{"compound": "Ta3VO(100)", "space_group": "#8", "method": "r2SCAN meta-GGA", "surface energy [J/m²]": 2.3}
{"compound": "Ti2Fe4SnSi", "space_group": "P4/mmm", "system": "(100) surface", "method": "r2SCAN meta-GGA", "remark": "may be polar", "surface energy [J/m²]": 2.1}
{"compound": "Li2Ca11Mg21Ge2O36(10-11)", "space_group": "#156", "method": "r2SCAN meta-GGA", "remark": "may be polar", "surface energy [J/m²]": 1.8}
{"compound": "KGdN2H2(0001)", "space_group": "#166", "method": "r2SCAN meta-GGA", "remark": "may be polar", "surface energy [J/m²]": 0.9}